DFT results

Crystal; Symmetry; Case; Method; Remark; E_vac − E_CBM [eV]; expt.
(0001) Cd2SrSb2 surface; P-3m1; top layer Cd, then Sb, from the bulk band edges; r²SCAN+rVV10; -; 3.86; -
(211) Au3La3Sb4 surface; I-43d; top layer Au, then 2 Sb, from the bulk band edges; HSE06; -; 4.28; -
(021) MnF5 surface; P2_1; top layer F, then a half-occupied layer of F, F, F (out of MnF), a half-occupied layer of F, Mn, a half-occupied layer of F, F, MnF3 (out of MnF4) and F, from the bulk band edges; HSE06; The electron affinity lies outside the usual range, so it may be wrong; 9.18; -
SrHfV2O8; C2/m; (101) surface, ending in 2 O over 2 O and V, from the bulk band edges; HSE06; -; 3.88; -
SrAgTeF; P4/nmm; (102) surface, ending in AgF over Te, from the bulk band edges; r2SCAN; -; 2.51; -
CsTh2(PO4)3; C2/c; (110) surface, ending in O (out of PO) over 2 O, Cs, P (out of PO) and O, from the bulk band edges; HSE06; -; 1.58; -
(001) CaFe2O4-type In2SrO4 surface; -; top layer O, then O and Sr, from the bulk band edges; r2SCAN; -; 3.42; -
Na2CrO4·4H2O; P21/c; (011) surface, ending in H over half a plane of O, half a plane of O, H, NaH2 and OH2, from the bulk band edges; r2SCAN; -; 3.72; -
Sr2Sn; Pnma; (100) surface, ending in Sr over Sr and 2 Sn, from the bulk band edges; r2SCAN; -; 1.77; -
(001) h-Fe3O4 surface; Cmcm; top layer O, then Fe, from the bulk band edges; r²SCAN+U; -; 4.42; -
(10-11) Sr2H3I surface; P-3m1; top layer a half-occupied layer of H, then H and Sr2I, from the bulk band edges; r2SCAN; -; 1.43; -
MnWO4; P2/c; (011) surface, ending in O over Mn, from the bulk band edges; HSE06; -; 2.67; -
(001) chondrodite Mg5Si2O8F2 surface; -; top layer O, then MgO, from the bulk band edges; HSE06; -; 1.88; -
(11-20) AuCsF6 surface; R-3; top layer F, then F and F, from the bulk band edges; HSE06; -; 5.92; -
Na2ZnV2O7; P-421m; (100) surface, ending in NaO over VO, from the bulk band edges; HSE06; -; 1.85; -
rock-salt AgCl; Fm-3m; (311) surface, ending in half a plane of Ag over Cl, from the bulk band edges; HSE06; -; 4.68; AgCl (Fm-3m): electron affinity 3 eV
AgCuGa2O4; P-6m2; (10-10) surface, ending in AgO2 over 2 Ga, from the bulk band edges; r2SCAN; -; 4.37; -
(10-11) AgYTeS surface; R-3m; top layer Te, then Ag, from the bulk band edges; HSE06; -; 3.52; -
(100) Nb2MgO6 surface; P4_2/mnm; top layer 3 O, then MgNb2, from the bulk band edges; HSE06; -; 5.14; -
(0001) AgAsSeO6 surface; P312; top layer a half-occupied layer of Ag, then 3 O, from the bulk band edges; r2SCAN; -; 4.34; -
(01-11) Ti3La6S14 surface; P3; top layer a half-occupied layer of LaS, then LaS and S, from the bulk band edges; r2SCAN; -; 2.89; -
CaMgB14; Imma; (011) surface, ending in CaB2 over 2 B, from the bulk band edges; r2SCAN; -; 3.56; -
(001) Al4Gd4O11 surface; Pm; top layer 2 O, then Gd, Al2O and O, from the bulk band edges; HSE06; -; 1.38; -
(101) TiBa3O5 surface; I4/mcm; top layer a half-occupied layer of O, then O and Ba, from the bulk band edges; r2SCAN; -; 1.10; -
pseudolyonsite (V2Cu3O8); -; (010) facet, top layer O (out of CuO), then Cu (out of CuO), O, V, CuO4, V, O and CuO, from the bulk band edges; HSE06; -; 4.06; -
(010) Ni3Fe4P6O24 surface; P-1; top layer a half-occupied layer of O, then a half-occupied layer of O and FeO, from the bulk band edges; r²SCAN+U; -; 5.17; -
Li2ZnSiO4; Pmn21; (010) surface, ending in Li2O2 over ZnSiO, from the bulk band edges; r2SCAN; -; 1.73; -
(101) AlMnSi surface; I4mm; top layer Al, then Mn, from the bulk band edges; r2SCAN; -; 3.61; -
(100) Zr2CuLaN4 surface; Cmcm; top layer Zr2CuLaN4, then Zr2CuLaN4, from the bulk band edges; r2SCAN; -; 2.99; -
(110) Ti8SrBa7O24 surface; I4mm; top layer a half-occupied layer of O, then Ba4Ti4O4, from the bulk band edges; r2SCAN; -; 4.12; -
(10-1) HgAgPS4 surface; Pc; top layer a half-occupied layer of S, then S and AgHgP, from the bulk band edges; HSE06; -; 4.64; -
(101) Sn2PtRuNb2 surface; I-42d; top layer a half-occupied layer of Pt, then NbSn and Pt, from the bulk band edges; HSE06; -; 3.72; -